DFT (r2SCAN) predicts that orthorhombic InSr [Cmcm, no. 63] has a density of states N(E) averaged over approximately EF ± 0.2 eV of 0.477 states/eV per atom, an average Fermi velocity of 5.378 10⁵ m/s, a G_VRH of 19.01 GPa, a VRH-averaged elastic modulus E of 46.80 GPa, an energy relative to the R-3m phase of -119.1 meV/atom and an isotropic Poisson ratio (VRH) of 0.231.

rVV10 gives orthorhombic C₆H₂Br₂N₂O [P2₁2₁2₁, no. 19] a wavenumber of the lowest-lying optical phonon at the Brillouin zone centre (negative if imaginary) of 18.38 cm⁻¹.